## the reaction Ru(CH3NC(CH3)NCH2)* → Ru* + CH3NC(CH3)NCH2* on Ru(10-11)
harmonic transition-state theory on rev-vdW-DF2 results
remark: this method missed its lab check on barriers; an earlier saddle may be higher
log10(k<sub>f</sub>/s⁻¹) at 200 °C: 7.7
log10(k<sub>f</sub>/s⁻¹) at 300 °C: 8.5
log10(k<sub>f</sub>/s⁻¹) at 400 °C: 9.1
log10 of the reverse rate coefficient in s⁻¹ per surface site at 300 °C, for unit coverages of the reacting species: 4.8

## reaction Al(hfac)* → Al* + hfac* on Rh(111), hfac: hexafluoroacetylacetonate
harmonic transition-state theory on optB88-vdW//rev-vdW-DF2 results
remark: the same calculation in rev-vdW-DF2 missed its lab check on barriers
log10(k<sub>f</sub>/s⁻¹) at 200 °C: -2.8
log10(k<sub>f</sub>/s⁻¹) at 300 °C: 0.0
log10(k<sub>f</sub>/s⁻¹) at 400 °C: 2.0
log10 of the reverse rate coefficient in s⁻¹ per surface site at 300 °C, for unit coverages of the reacting species: 10.8